DFT results

Task: estimate the r²SCAN result for triclinic CsSb<sub>2</sub>Se<sub>4</sub> (space group #2).
Answer: density 4.98 g/cm³, energy above competing phases -15 meV/atom and cohesive energy 2.88 eV/atom